DFT results

We ran DFT-PBEsol on the Cd_{Mn} defect in MnAuSe₄ (space group P2/m, No. 10) (25% Cd doping) and found that its cell length a is 4.918 angstrom, its cell length b is 3.728 angstrom, its unit-cell edge length c is 6.994 angstrom, its average nearest-neighbor distance at the 6-coordinate dopant site is 2.748 angstrom and its atomic volume change ΔΩ/Ω0 is 2.992 %. We ran hybrid DFT (HSE06) on Cs2BaCd2Se4 (space group C2/m) and found that its cell length a is 17.50 angstrom, its cell length b is 4.542 angstrom and its unit-cell edge length c is 8.737 angstrom. We ran DFT-PBEsol on the Fe_{Ni} defect in wolframite nickel(II) tungstate (1/4 substitution) and found that its cell length a is 4.564 angstrom, its cell length b is 5.628 angstrom, its unit-cell edge length c is 4.920 angstrom, its average nearest-neighbor distance at the 6-coordinate dopant site is 2.027 angstrom and its atomic volume change ΔΩ/Ω0 is 1.019 %. When the Cu_{Zn} defect (site 1 of 4) in ZrTi₃Zn₈ (space group P3m1, No. 156) (1/24 substitution) is calculated with DFT (r2SCAN), the cell length a is 5.069 angstrom, the unit-cell edge length c is 8.184 angstrom, the average nearest-neighbor distance at the 6-coordinate dopant site is 2.483 angstrom and the atomic volume change ΔΩ/Ω0 is -0.418 %. We ran DFT (r2SCAN) on the In_{Au} defect in L10 AuCu (space group P4/mmm, No. 123) (1/16 substitution) and found that its cell length a is 2.927 angstrom, its unit-cell edge length c is 3.410 angstrom, its average nearest-neighbor distance at the 12-coordinate dopant site is 2.786 angstrom and its atomic volume change ΔΩ/Ω0 is 0.596 %. When VMo₂NbS₈ (space group Cm, No. 8) is calculated with rVV10, the cell length a is 25.01 angstrom, the cell length b is 3.259 angstrom and the unit-cell edge length c is 5.657 angstrom. We ran DFT (r2SCAN) on Ni₂CuAl₂ (space group P3m1, No. 156) and found that its cell length a is 3.959 angstrom, its unit-cell edge length c is 9.666 angstrom, its crystal density is 5.945 g/cm³, its mean nearest-neighbour distance is 2.385 angstrom and its min. internuclear distance is 2.336 angstrom. We ran r2SCAN+rVV10 on GeSnSSe₃ (space group P1, No. 1) and found that its cell length a is 3.676 angstrom, its cell length b is 6.366 angstrom, its unit-cell edge length c is 7.127 angstrom, its crystal density is 5.300 g/cm³, its mean nearest-neighbour distance is 2.545 angstrom and its average distance from Sn to its 6 nearest neighbors is 2.661 angstrom. When Zn substituting for Co in Co2NiAgAl4 (space group C2/m) (1 in 8) is calculated with DFT (r2SCAN), the cell length a is 6.061 angstrom, the cell length b is 11.70 angstrom, the unit-cell edge length c is 2.897 angstrom, the average nearest-neighbor distance at the 14-coordinate dopant site is 2.736 angstrom and the atomic volume change ΔΩ/Ω0 is 2.167 %. We ran DFT (r2SCAN) on Te substituting for S in Mg3CdS4 (space group P-43m) (1 in 16) and found that its cell length a is 5.760 angstrom, its average nearest-neighbor distance at the 4-coordinate dopant site is 2.735 angstrom and its atomic volume change ΔΩ/Ω0 is 2.421 %. We ran DFT (r2SCAN) on In₂SbBi (space group I-42d, No. 122) and found that its cell length a is 6.660 angstrom, its unit-cell edge length c is 13.30 angstrom, its crystal density is 6.309 g/cm³, its mean nearest-neighbour distance is 2.866 angstrom and its min. internuclear distance is 2.849 angstrom. When Sn₃Ge₃Si₁₀ (space group Cm, No. 8) is calculated with DFT (r2SCAN), the cell length a is 14.99 angstrom, the cell length b is 3.999 angstrom and the unit-cell edge length c is 13.87 angstrom.